Simulation summary

formula, space group, theory, remark, result, observed
shandite-type Ni3Sn2S2, -, DFT-r2SCAN, -, largest phonon frequency in the Brillouin zone 398 cm^-1; mean phonon frequency 178 cm^-1; Debye temperature θD from the average phonon frequency 341 K; maximum phonon gap width Δω_max 83 cm^-1; energy of zero-point lattice vibrations 33.1 meV atom⁻¹; isochoric specific heat capacity (298 K) 0.338 J/(g K), -
B19 NbPt, -, DFT-r2SCAN, -, largest phonon frequency in the Brillouin zone 261 cm^-1; mean phonon frequency 147 cm^-1; Debye temperature θD from the average phonon frequency 283 K; maximum phonon gap width Δω_max 0 cm^-1; energy of zero-point lattice vibrations 27.4 meV atom⁻¹; isochoric specific heat capacity (298 K) 0.166 J/(g K), -
trigonal Nd2O2S, P-3m1, DFT-r2SCAN, -, largest phonon frequency in the Brillouin zone 534 cm^-1; highest LO phonon frequency at Γ 533 cm^-1; mean phonon frequency 258 cm^-1; Debye temperature θD from the average phonon frequency 495 K; maximum phonon gap width Δω_max 0 cm^-1; energy of zero-point lattice vibrations 48.0 meV atom⁻¹, -
orthorhombic RbEr2Cu3S5, Cmcm, DFT-r2SCAN, -, largest phonon frequency in the Brillouin zone 350 cm^-1; highest LO phonon frequency at Γ 350 cm^-1; mean phonon frequency 167 cm^-1; Debye temperature θD from the average phonon frequency 321 K; maximum phonon gap width Δω_max 36 cm^-1; energy of zero-point lattice vibrations 31.1 meV atom⁻¹, -
monoclinic IrMoO6, P21/c, DFT-r2SCAN, "has imaginary modes; may be too low, without LO-TO splitting", largest phonon frequency in the Brillouin zone 964 cm^-1, -
Ba2Bi2O2Te3, C2/m, r²SCAN+rVV10, -, largest phonon frequency in the Brillouin zone 531 cm^-1; highest LO phonon frequency at Γ 531 cm^-1; mean phonon frequency 142 cm^-1; Debye temperature θD from the average phonon frequency 273 K; maximum phonon gap width Δω_max 145 cm^-1; energy of zero-point lattice vibrations 26.5 meV atom⁻¹, -
tetragonal MnPt2, I41/amd, DFT-r2SCAN, -, largest phonon frequency in the Brillouin zone 227 cm^-1; mean phonon frequency 143 cm^-1; Debye temperature θD from the average phonon frequency 275 K; maximum phonon gap width Δω_max 0 cm^-1; energy of zero-point lattice vibrations 26.7 meV atom⁻¹; isochoric specific heat capacity (298 K) 0.161 J/(g K), -
orthorhombic TiB, Pnma, DFT-r2SCAN, -, largest phonon frequency in the Brillouin zone 773 cm^-1; mean phonon frequency 429 cm^-1; Debye temperature θD from the average phonon frequency 823 K; maximum phonon gap width Δω_max 115 cm^-1; energy of zero-point lattice vibrations 79.7 meV atom⁻¹; isochoric specific heat capacity (298 K) 0.596 J/(g K), "Debye temperature 662 K (calorimetric, traces of TiB2, low-temperature specific heat)"
monoclinic Hg2CdSe3, Cc, r²SCAN+rVV10, "may be too low, without LO-TO splitting", largest phonon frequency in the Brillouin zone 191 cm^-1, -
cubic PdAs2, Pa-3, DFT-r2SCAN, "may be too low, without LO-TO splitting", largest phonon frequency in the Brillouin zone 279 cm^-1, -
orthorhombic Pb(OH)Br, Pnma, DFT-r2SCAN, -, largest phonon frequency in the Brillouin zone 3739 cm^-1; highest LO phonon frequency at Γ 3739 cm^-1; mean phonon frequency 522 cm^-1; Debye temperature θD from the average phonon frequency 1001 K; maximum phonon gap width Δω_max 3041 cm^-1; energy of zero-point lattice vibrations 97.1 meV atom⁻¹, -
monoclinic AgRhF6, P21/c, DFT-r2SCAN, "may be too low, without LO-TO splitting", largest phonon frequency in the Brillouin zone 634 cm^-1, -
BiFeOTe2, P1, DFT-r2SCAN, "has imaginary modes; may be too low, without LO-TO splitting", largest phonon frequency in the Brillouin zone 495 cm^-1, -
Mg7FeSi4O16, P-1, r²SCAN+U, -, largest phonon frequency in the Brillouin zone 1058 cm^-1; highest LO phonon frequency at Γ 1058 cm^-1; mean phonon frequency 460 cm^-1; Debye temperature θD from the average phonon frequency 883 K; maximum phonon gap width Δω_max 189 cm^-1; energy of zero-point lattice vibrations 85.6 meV atom⁻¹, -
LaPdP, P63/mmc, DFT-r2SCAN, -, largest phonon frequency in the Brillouin zone 323 cm^-1; mean phonon frequency 150 cm^-1; Debye temperature θD from the average phonon frequency 288 K; maximum phonon gap width Δω_max 56 cm^-1; energy of zero-point lattice vibrations 27.9 meV atom⁻¹; isochoric specific heat capacity (298 K) 0.257 J/(g K), -
monoclinic Ag2ZnSiO4, Pc, DFT-r2SCAN, -, largest phonon frequency in the Brillouin zone 956 cm^-1; highest LO phonon frequency at Γ 956 cm^-1; mean phonon frequency 345 cm^-1; Debye temperature θD from the average phonon frequency 661 K; maximum phonon gap width Δω_max 293 cm^-1; energy of zero-point lattice vibrations 64.1 meV atom⁻¹, -
rhombohedral B6C, R-3m, DFT-r2SCAN, "may be too low, without LO-TO splitting", largest phonon frequency in the Brillouin zone 1220 cm^-1, -
monoclinic Ba2RhOF6, Cc, DFT-r2SCAN, "may be too low, without LO-TO splitting", largest phonon frequency in the Brillouin zone 687 cm^-1, -
tetragonal La2Mo2O7, I41/a, r²SCAN+U, -, largest phonon frequency in the Brillouin zone 685 cm^-1; mean phonon frequency 319 cm^-1; Debye temperature θD from the average phonon frequency 612 K; maximum phonon gap width Δω_max 58 cm^-1; energy of zero-point lattice vibrations 59.3 meV atom⁻¹; isochoric specific heat capacity (298 K) 0.379 J/(g K), -
monoclinic TeO2, C2/c, r²SCAN+rVV10, -, largest phonon frequency in the Brillouin zone 737 cm^-1; highest LO phonon frequency at Γ 722 cm^-1; mean phonon frequency 349 cm^-1; Debye temperature θD from the average phonon frequency 670 K; maximum phonon gap width Δω_max 14 cm^-1; energy of zero-point lattice vibrations 65.0 meV atom⁻¹, "TeO2 (tetragonal, P41212): Debye temperature 232 K (single crystal, calorimetric, low-temperature limit, from heat capacity at 0.06-0.28 K, relaxation calorimetry)"
hexagonal Gd3CuSiS7, P63, DFT-r2SCAN, -, largest phonon frequency in the Brillouin zone 569 cm^-1; highest LO phonon frequency at Γ 567 cm^-1; mean phonon frequency 218 cm^-1; Debye temperature θD from the average phonon frequency 419 K; maximum phonon gap width Δω_max 96 cm^-1; energy of zero-point lattice vibrations 40.6 meV atom⁻¹, -
Cd4Te3S, Pmn21, r²SCAN+rVV10, -, largest phonon frequency in the Brillouin zone 279 cm^-1; highest LO phonon frequency at Γ 279 cm^-1; mean phonon frequency 118 cm^-1; Debye temperature θD from the average phonon frequency 227 K; maximum phonon gap width Δω_max 94 cm^-1; energy of zero-point lattice vibrations 22.0 meV atom⁻¹, -
orthorhombic RbBaPO4, Pnma, DFT-r2SCAN, -, largest phonon frequency in the Brillouin zone 1080 cm^-1; highest LO phonon frequency at Γ 1080 cm^-1; mean phonon frequency 382 cm^-1; Debye temperature θD from the average phonon frequency 732 K; maximum phonon gap width Δω_max 343 cm^-1; energy of zero-point lattice vibrations 71.0 meV atom⁻¹, -
triclinic C6H5O2N, P-1, r²SCAN+rVV10, -, largest phonon frequency in the Brillouin zone 3225 cm^-1; mean phonon frequency 1082 cm^-1; Debye temperature θD from the average phonon frequency 2075 K; maximum phonon gap width Δω_max 1113 cm^-1; energy of zero-point lattice vibrations 201.1 meV atom⁻¹; isochoric specific heat capacity (298 K) 1.03 J/(g K), -
monoclinic Rb3BS3, P21/c, r²SCAN+rVV10, -, largest phonon frequency in the Brillouin zone 832 cm^-1; highest LO phonon frequency at Γ 832 cm^-1; mean phonon frequency 211 cm^-1; Debye temperature θD from the average phonon frequency 404 K; maximum phonon gap width Δω_max 285 cm^-1; energy of zero-point lattice vibrations 39.2 meV atom⁻¹, -
rhombohedral La6RhO12, R-3, DFT-r2SCAN, -, largest phonon frequency in the Brillouin zone 616 cm^-1; mean phonon frequency 278 cm^-1; Debye temperature θD from the average phonon frequency 532 K; maximum phonon gap width Δω_max 17 cm^-1; energy of zero-point lattice vibrations 51.6 meV atom⁻¹; isochoric specific heat capacity (298 K) 0.354 J/(g K), -
orthorhombic In2CrS4, Imma, DFT-r2SCAN, "may be too low, without LO-TO splitting", largest phonon frequency in the Brillouin zone 357 cm^-1, -
rhombohedral Y2ZnTiO6, R3, DFT-r2SCAN, -, largest phonon frequency in the Brillouin zone 709 cm^-1; highest LO phonon frequency at Γ 708 cm^-1; mean phonon frequency 336 cm^-1; Debye temperature θD from the average phonon frequency 644 K; maximum phonon gap width Δω_max 33 cm^-1; energy of zero-point lattice vibrations 62.4 meV atom⁻¹, -
Sr3CoON2, P4/mmm, DFT-r2SCAN, -, largest phonon frequency in the Brillouin zone 798 cm^-1; highest LO phonon frequency at Γ 788 cm^-1; mean phonon frequency 245 cm^-1; Debye temperature θD from the average phonon frequency 469 K; maximum phonon gap width Δω_max 252 cm^-1; energy of zero-point lattice vibrations 45.5 meV atom⁻¹, -
Ca3UO6, P21/c, DFT-r2SCAN, -, largest phonon frequency in the Brillouin zone 727 cm^-1; mean phonon frequency 302 cm^-1; Debye temperature θD from the average phonon frequency 580 K; maximum phonon gap width Δω_max 23 cm^-1; energy of zero-point lattice vibrations 56.2 meV atom⁻¹; isochoric specific heat capacity (298 K) 0.450 J/(g K), -
NiSbF5, P-1, r²SCAN+U, -, largest phonon frequency in the Brillouin zone 562 cm^-1; highest LO phonon frequency at Γ 562 cm^-1; mean phonon frequency 260 cm^-1; Debye temperature θD from the average phonon frequency 500 K; maximum phonon gap width Δω_max 0 cm^-1; energy of zero-point lattice vibrations 48.4 meV atom⁻¹, -
monoclinic Be2Ge2AsP3, C2, DFT-r2SCAN, -, largest phonon frequency in the Brillouin zone 607 cm^-1; highest LO phonon frequency at Γ 607 cm^-1; mean phonon frequency 319 cm^-1; Debye temperature θD from the average phonon frequency 613 K; maximum phonon gap width Δω_max 118 cm^-1; energy of zero-point lattice vibrations 59.4 meV atom⁻¹, -